Simulation summary

Formula	Space group	Case	Functional	Remark	Result
rhombohedral Sn3Ag	R-3m, no. 166	-	r2SCAN+D3(BJ)-ATM	-	formation enthalpy 0.16 eV atom⁻¹
cubic InRh2Li	Fm-3m, no. 225	-	PET-OMat-S (machine-learned potential)	without LO-TO splitting	maximum zone-center phonon frequency (no LO-TO splitting) 361 cm-1
Pb5HgS6	P-3m1	-	r2SCAN	-	me* 0.20 m_0
tetragonal SnCd4Se5	I4/mmm, no. 139	-	mBEEF	-	electronic density of states near the Fermi level (within about 0.2 eV) 0.134 states/eV per atom
triclinic AlInZnSeTe3	P1, no. 1	-	vdW-DF2	-	lowest q = 0 optical phonon frequency ν_opt (minus sign if imaginary) 56.56 cm-1
orthorhombic MoLaN3	Ama2, no. 40	-	PBEsol	-	lowest q = 0 optical phonon frequency ν_opt (minus sign if imaginary) 69.53 cm-1
tetragonal Sn2ZrSc3	P-4m2, no. 115	-	HSEsol+SOC	-	calculated energy band gap 0.00 eV
tetragonal CuNiCaSi2	I-4m2, no. 119	-	PBEsol	-	formation enthalpy -0.56 eV atom⁻¹
tetragonal CoV2	I4/mcm, no. 140	-	MS1	-	mean atomic volume 12.4 Å³/atom
ScAl5N6	P-4m2	+0.8% biaxial strain in the (110) plane	evGW@r2SCAN	-	calculated energy band gap 4.54 eV
MgTiN2	R-3m	-	B1WC	-	calculated lowest direct band-gap energy E_dir 2.598 eV
rhombohedral CuNiBa2	R3m, no. 160	-	optPBE-vdW	-	mean atomic volume 34.3 Å³/atom